## one extra H2O molecule (intact or dissociated into two OH groups) in amorphous In-Ga-Zn-O (In:Ga:Zn = 5:1:3), at a site beside a void where it rests at charge 0 as two hydroxyls, with O bonded to Zn at 2.06 Å, In at 2.23 Å, In at 2.24 Å, and O bonded to Zn at 2.08 Å, In at 2.15 Å, In at 2.51 Å
r²SCAN results
remark: a learned potential made the glass; not checked against measurements, and a related check on crystals missed; one site in one model
energy as two hydroxyls less that as the whole molecule: -0.31 eV